1. SrCo2Re2O7 (space group R32): r²SCAN total magnetic moment per atom 0.0 μB/atom
2. Ni$_3$TeO$_6$ (space group #146), -3% biaxial strain in the (0001) plane, other dimensions held: r²SCAN total magnetic moment per atom 0.2 μB/atom